Simulation summary

amorphous InGaZnO4 of low density (5.53 g/cm³), O atom (bonded to 1 In and 2 Ga at 1.83 to 2.11 Å), defect-free, quenched sample 5
functional: LAK on r²SCAN geometries
remark: such values missed their lab check; a learned potential made the glass
electric quadrupole coupling constant C_Q of the O-17 nucleus: 5.25 MHz